## amorphous InGaZnO4 quenched at 270 K/ps, O atom (neighbours Zn at 1.84 Å (which has 3 O), In at 2.09 Å (6 O), In at 2.11 Å (6 O); 3.0 Å from the defect) at an O vacancy (charge 0; the missing O was bonded to 1 In, 1 Ga and 2 Zn; nearest metals Ga at 1.7 Å, In at 1.8 Å, Zn at 2.5 Å, Zn at 2.6 Å and Ga at 3.4 Å), smeared by 1 eV, energy axis anchored to the peak position measured for ZnO
LAK with a full core hole on r²SCAN geometries results
remark: not checked against measurements; a learned potential made the glass
oxygen K-edge photoabsorption cross section at peak 1 of 2: 1.08 Mb
oxygen K-edge photoabsorption cross section at peak 2 of 2: 0.60 Mb